Computed values

formula  symmetry  system  theory  remark  result  measured
Pt2Ni3Sn4(11-20)  P3m1, no. 156  d_slab = 6.2 Å  GGA-PBEsol  -  E_surf 1.25 J/m^2  -
Cs2IrClBr5  I4mm, no. 107  neutral bromine monovacancy (V_Br) (site 1 of 2), 36-atom simulation cell, with respect to the elemental phases  SevenNet-l3i5 (machine-learned potential)  -  energy of formation 1.28 eV  -
YHBrI  P-3m1  sheet, 1 layer  rVV10  doubtful  ionization energy 6.15 eV  -
IrB3  P-6m2, no. 187  neutral boron monovacancy (V_B) (6-fold site), 72 atoms per supercell  r²SCAN  -  DOS within ~0.4 eV of E_F 0.384 states/eV per atom  -
CrIrGa2  Fm-3m  Rh substituting for Ir, 1 in 8  PET-OMat-S (machine-learned potential)  -  substitutional energy -0.30 eV  -
Pb4GeTe5  I4, no. 79  -  AM05  doubtful  directionally averaged hole effective mass (harmonic mean) 0.158 m_0  -
Y3Cu2Ga9  C2/m, no. 12  neutral copper monovacancy (V_Cu), 28 atoms per supercell  GGA-PBEsol  -  mean outward relaxation of the nearest neighbours around the defect -0.085 Å; displacement d_max of the most displaced host atom 0.233 Å  -
ordered Y4Te0.5Se0.5S4  P-1, no. 2  -  r²SCAN  -  ρ 4.314 g/cm3; mean nearest-neighbour (NN) spacing 2.727 Å; unit cell dimension a 6.985 Å; unit-cell parameter b 7.946 Å; c-axis length 8.875 Å; average nearest-neighbor distance around Se (CN = 6) 2.907 Å  -
Bi2S3O12  C2/c, no. 15  germanium at the bismuth position (Ge_Bi), on 1 of 4 sublattice sites  r2SCAN+D3(BJ)  doubtful: differences from other cells or methods may come from unequal k-meshes, smearings or other settings  largest on-site spin moment 0.217 μ_B  -
Ca2HfTaN4  P2/m, no. 10  -  HSE  -  DOS within ~0.4 eV of E_F 0.170 states/eV per atom  -
strontium chromate  Imma, no. 74  -  HSE  -  ΔH_f -2.19 eV atom⁻¹  SrCrO4 (monoclinic, P21/c): formation enthalpy -1435 kJ/mol
Ba3Hf2MnO9  P-3m1, no. 164  neutral hydrogen interstitial (H_i), 30 atoms per supercell  OFR2  -  net μ_spin per cell 7 μ_B; largest on-site spin moment 3.531 μ_B  -
FeRu2Co5Ni2  Cm, no. 8  -  GGA-PBEsol  -  volume 11.0 Å3/atom  -
In3P2As  C2  -  AM05  -  computed largest gap near E_F 0.359 eV; computed gap between the highest occupied and lowest unoccupied levels 0.359 eV  -
Zr2SnPtSe8  P3m1, no. 156  neutral platinum antisite on the zirconium site (Pt_Zr) (site 1 of 2), 36-atom simulation cell, with respect to the elemental phases  r2SCAN+D3(BJ)  -  energy of formation 4.27 eV  -
ordered Cs0.5Rb0.5BrF(100)  I4mm, no. 107  d_slab = 6.2 Å  HSE  -  computed lowest direct bandgap 2.464 eV  -